Computed values

NaMnF3 (Pm-3m) by TPSS => highest spin magnetic moment among all atomic sites 4.463 Bohr magnetons
CrI3, sheet by HSE06 hybrid DFT => highest spin magnetic moment among all atomic sites 3.284 Bohr magnetons